Calculated properties

Q: What does r²SCAN give for H₄MnO₂Br₂ (#12) (remark: not the ground state)?
A: The maximum local spin moment is 4.355 μ_B.

Q: What does HSE give for MgVN₂ (#166)?
A: The maximum local spin moment is 0.910 μ_B.

Q: What does r2SCAN+D3(BJ) give for an isolated sheet of Mg₂VI₆ (#162) (1L)?
A: The maximum local spin moment is 2.785 μ_B.

Task: estimate the HSE result for Rh₉Co₂Zn (#123).
Answer: maximum local spin moment 2.441 μ_B